Calculated properties

When Mg2SnCdS4 (C2/m) is calculated with PET-MAD-S 1.6 (machine-learned potential), the ΔE_f is -1.10 eV/atom.
When Ba2MgS2Br2 (I4/mmm) (+2.4% biaxial strain parallel to (001)) is calculated with WC, the cell volume per atom is 29.7 Å^3/atom.
We ran rVV10 on C5H5F3Zr (P21/m) (at 1.5 GPa) and found that its cell volume per atom is 10.4 Å^3/atom.
When V2Re2C3 (C2/m) is calculated with PET-OMat-S (machine-learned potential), the ΔE_f is -0.13 eV/atom.